Computed values

| formula | method | energy of the quartet relative to the doublet [kJ/mol] |
|---|---|---|
| gaseous Ru(NH2)F4 | PW6B95-D3(BJ)//ωB97X-D3(BJ) | 24.3 |